DFT results

We ran HSE06//r²SCAN+rVV10 on the reaction S(surface) + HCl(g) + 1/2 H2(g) → Cl(surface) + H2S(g) on monolayer MoS2 with 11.5 × 10¹⁴ cm⁻² of its sulfur atoms replaced by chlorine (surface area of 1.40 nm² per cell) (remark: not checked against measurements) and found that its coverage-averaged reaction energy, 0 → this coverage is 1.08 eV and its interval-averaged reaction energy (coverage from 8.6/nm² to the current coverage) is 0.58 eV.